{"compound": "OH-terminated amorphous SiO2 (4.1 OH nm⁻²)", "system": "bis(diethylamino)silane adsorbed, 1.45 nm² surface unit cell", "method": "r2SCAN+rVV10", "remark": "one patch of a glass that a learned potential made; the reference surface relaxed to a lower form; the slab has a lower form", "shortest distance from the molecule's N to the surface's H [Å]": 1.64, "elongation of the molecule's most stretched Si-N bond on adsorption [%]": 3, "net Bader charge of the adsorbed molecule [e]": 0.12}